Calculated properties

the reaction Si2H6* + Cl* → SiH3SiH2* + HCl* on Rh(111) precovered with 6.0 Cl per nm², 1.01 nm² cell by rev-vdW-DF2 (remark: this method missed its lab check on clean surfaces' barriers; it may split as it lands; the path may rise further; only an estimate, as no saddle converged) -> activation energy E_a (reference: reactants adsorbed separately) 0.27 eV